{"formula": "InAl2P3", "sg": "Cc, monoclinic", "case": "(101) surface, P termination above InAl2P, from the bulk band edges", "xc": "r²SCAN", "IP [eV]": 5.77}
{"formula": "AgInSeS", "sg": "Cc, monoclinic", "case": "(11-1) surface, Ag termination above S, from the bulk band edges", "xc": "r²SCAN+rVV10", "IP [eV]": 5.67}
{"formula": "lanthanum oxyiodide", "sg": "P4/nmm, tetragonal", "case": "(001) surface, I termination above La, from the bulk band edges", "xc": "HSE", "IP [eV]": 7.14}
{"formula": "pseudowollastonite (CaSiO3)", "sg": "C2/c", "case": "(112) surface, ending in O (out of SiO4) over Ca (out of CaSi), O, half a plane of Ca2Si2O4, O, O, Si (out of CaSi), CaO2, SiO3 (out of SiO4) and Ca2SiO2, from the bulk band edges", "xc": "r²SCAN", "IP [eV]": 7.49}
{"formula": "SiO2", "sg": "C2/c", "case": "(100) surface, ending in SiO over O, from the bulk band edges", "xc": "r²SCAN", "IP [eV]": 10.00, "experimental value": "SiO2 (amorphous): ionisation energy 9.4 eV"}
{"formula": "La3MoO6", "sg": "R-3, rhombohedral", "case": "(10-11) surface, a half-occupied layer of Mo termination above O, from the bulk band edges", "xc": "r²SCAN+U", "IP [eV]": 3.76}
{"formula": "Cu2CdGeSeS3", "sg": "Cm, monoclinic", "case": "(010) surface, CuS termination above CdGeSeS, from the bulk band edges", "xc": "HSE", "IP [eV]": 6.13}
{"formula": "scandium(III) selenide", "sg": "C2/m, monoclinic", "case": "(131) surface, Sc2Se3 termination above Sc2Se3, from the bulk band edges", "xc": "HSE", "IP [eV]": 5.65}